An O atom (of a hydroxyl; neighbours In at 2.10 Å (which has 5 O), Zn at 2.14 Å (4 O), Zn at 2.23 Å (4 O); H at 0.975 Å; 0.97 Å from the defect) at interstitial H (charge +1; as a hydroxyl; nearest metals Zn at 2.3 Å, Zn at 2.6 Å, In at 2.7 Å, Ga at 2.7 Å and Zn at 2.7 Å) in amorphous InGaZnO4 (cooled at 270 K/ps) was studied in r²SCAN with half a core hole (remark: such values missed their lab check; a learned potential made the glass), where its ΔE_onset (O K-edge XAS, relative to the same atom without the defect) equals 1.70 eV and its shift of the intensity-weighted mean energy of the O K-edge absorption vs. the same atom with the defect absent equals 0.86 eV.